First-principles data

formula  symmetry  theory  ρ_calc [g/cm^3]  ⟨dNN⟩ [Å]  unit-cell edge length a [Å]  length of lattice vector b [Å]  cell length c [Å]  β angle of the conventional unit cell [degrees]
PbHg3TeSe3  Cm  PBEsol  8.134  2.704  15.56  4.441  7.283  107.8